Simulation summary

formula  case  method  net atomic charge of ruthenium from intrinsic atomic orbitals [e]  malonate group charge from IAO analysis [e]  IAO group charge averaged over the water ligands [e]  IAO charge on the most positive H [e]
aqueous species Ru(C<sub>3</sub>H<sub>3</sub>O<sub>4</sub>)(H<sub>2</sub>O)<sub>4</sub>⁺  octahedral, singlet, ligand bound by 2 carboxyl O, protonated at carboxyl O; ligand, in any protonation state: malonate  ωB97M-V/SMD//B3LYP-D4 with no outer waters  0.92  -0.58  0.17  0.440